Computed values

* Ca₃SiS [Imma, orthorhombic]: DFT-PBEsol shear modulus (Hill average) 17.30 GPa, Young's modulus (Hill average) 45.59 GPa, Poisson's ratio (Hill average) 0.317, longitudinal speed of sound in a polycrystal 5.441 km/s, transverse speed of sound in a polycrystal 2.814 km/s
* AlN: PET-OMat-S (machine-learned potential) shear modulus (Hill average) 123.1 GPa, Young's modulus (Hill average) 303.5 GPa, elastic constant C11 375.5 GPa, elastic constant C12 124.6 GPa, elastic constant C13 85.71 GPa, elastic constant C33 363.3 GPa [measured: shear modulus = 130 GPa, Young's modulus = 340 GPa (98% AlN ceramic), C11 = 411 GPa (wurtzite, single crystal, Brillouin scattering), C12 = 149 GPa (wurtzite, 298 K), C13 = 100 GPa, C33 = 395 GPa (hexagonal, single crystal, 298 K)]